DFT results

## Cd2InN in R-3m, No. 166, keeping the Mg2InN lattice
DFT (r2SCAN) results
mean nearest-neighbour distance: 2.481 Å
average distance from the Cd site to its 3 nearest neighbors: 2.282 Å

## GeS in P3m1, +2% biaxial strain in the (0001) plane, other dimensions held
r2SCAN+rVV10 results
mean nearest-neighbour distance: 2.435 Å
shortest Ge–X distance (X in the first shell): 2.435 Å
distance from Ge to its farthest first-shell neighbor: 2.435 Å

## MgCu2SnS4 in P-42m, No. 111, keeping the MgCu2SnSe4 lattice
DFT (r2SCAN) results
mean nearest-neighbour distance: 2.474 Å
average distance from the S site to its 4 nearest neighbors: 2.499 Å

## CaY2InS in P4/mmm, No. 123, keeping the CaLa2InS lattice
DFT (PBEsol) results
mean nearest-neighbour distance: 2.891 Å
average distance from the Y site to its 2 nearest neighbors: 2.734 Å

## Bi2O2S in Pnnm, +1% uniaxial strain along [001], other dimensions held
hybrid DFT (HSE06) results
mean nearest-neighbour distance: 2.345 Å
shortest S–X distance (X in the first shell): 2.982 Å
distance from S to its farthest first-shell neighbor: 3.913 Å

## LuCuO2 in P6_3/mmc, No. 194, keeping the YCuO2 lattice
DFT (PBEsol) results
mean nearest-neighbour distance: 1.931 Å
average distance from the Lu site to its 6 nearest neighbors: 2.261 Å

## rock-salt ZrN, +2.4% [001] uniaxial strain, lateral dimensions fixed
DFT (r2SCAN) results
mean nearest-neighbour distance: 2.293 Å
shortest Zr–X distance (X in the first shell): 2.293 Å
distance from Zr to its farthest first-shell neighbor: 2.348 Å

## Cu4P in I4/m, No. 87, keeping the Cu4As lattice
DFT (PBEsol) results
mean nearest-neighbour distance: 2.533 Å
average distance from the P site to its 12 nearest neighbors: 2.593 Å

## NbSe2H in R3m, on the lattice of NbS2H
r2SCAN+D3(BJ) results
mean nearest-neighbour distance: 2.257 Å
average distance from the Se site to its 6 nearest neighbors: 2.601 Å

## TaNbPt2Pd8 in C2/m, No. 12, +4.5% [100] uniaxial strain, lateral dimensions fixed
DFT (r2SCAN) results
mean nearest-neighbour distance: 2.741 Å
shortest Pt–X distance (X in the first shell): 2.729 Å
distance from Pt to its farthest first-shell neighbor: 2.860 Å

## Fe3NiCo2 in Cmmm, No. 65, keeping the Fe3PtCo2 lattice
DFT (PBEsol) results
mean nearest-neighbour distance: 2.532 Å
average distance from the Ni site to its 12 nearest neighbors: 2.545 Å

## Ta2Rh in I4/mcm, on the lattice of Ta2Co
DFT (r2SCAN) results
mean nearest-neighbour distance: 2.570 Å
average distance from the Rh site to its 10 nearest neighbors: 2.587 Å

## MnC2 in P6/mmm, No. 191, keeping the MnB2 lattice
DFT (r2SCAN) results
mean nearest-neighbour distance: 1.923 Å
average distance from the C site to its 3 nearest neighbors: 1.735 Å

## CoGe2 in Cmce, No. 64, +1.5% biaxial (001) strain at constant perpendicular cell length
DFT (r2SCAN) results
mean nearest-neighbour distance: 2.469 Å
shortest Ge–X distance (X in the first shell): 2.466 Å
distance from Ge to its farthest first-shell neighbor: 3.022 Å

## NaTlSe2 in R3m, No. 160, keeping the NaInSe2 lattice
DFT (r2SCAN) results
mean nearest-neighbour distance: 2.864 Å
average distance from the Tl site to its 6 nearest neighbors: 2.823 Å

## Hf2TaNbC4 in P2/m, No. 10, keeping the Ti2TaNbC4 lattice
DFT (r2SCAN) results
mean nearest-neighbour distance: 2.188 Å
average distance from the Hf site to its 6 nearest neighbors: 2.224 Å

## delafossite CuInO2 in R-3m, +1.5% uniaxial strain along [11-20], other dimensions held
hybrid DFT (HSE06) results
mean nearest-neighbour distance: 1.928 Å
shortest Cu–X distance (X in the first shell): 1.843 Å
distance from Cu to its farthest first-shell neighbor: 1.843 Å

## AuGaSSe in Cm, No. 8, keeping the InGaSSe lattice
rVV10 results
mean nearest-neighbour distance: 2.372 Å
average distance from the Au site to its 4 nearest neighbors: 2.515 Å

## LuZnPO in R-3m, No. 166, keeping the LaZnPO lattice
DFT (r2SCAN) results
mean nearest-neighbour distance: 2.297 Å
average distance from the Lu site to its 4 nearest neighbors: 2.335 Å

## NbVAu2 in P4/mmm, +1.5% biaxial strain in the (110) plane, other dimensions held
DFT (r2SCAN) results
mean nearest-neighbour distance: 2.792 Å
shortest V–X distance (X in the first shell): 2.792 Å
distance from V to its farthest first-shell neighbor: 2.909 Å

## Ti2TaLi in P4/mmm, No. 123, keeping the Ti2TaZn lattice
DFT (PBEsol) results
mean nearest-neighbour distance: 2.737 Å
average distance from the Li site to its 14 nearest neighbors: 2.953 Å

## Zn2ZrN2 in P-3m1, on the lattice of Mg2ZrN2
DFT (r2SCAN) results
mean nearest-neighbour distance: 2.269 Å
average distance from the Zn site to its 3 nearest neighbors: 2.330 Å

## InGeSb in P2_13, No. 198, keeping the AuGeSb lattice
DFT (r2SCAN) results
mean nearest-neighbour distance: 2.583 Å
average distance from the In site to its 6 nearest neighbors: 2.703 Å

## Al3BAs3Sb in P3m1, No. 156, keeping the Al3BP3Sb lattice
DFT (r2SCAN) results
mean nearest-neighbour distance: 2.320 Å
average distance from the As site to its 4 nearest neighbors: 2.347 Å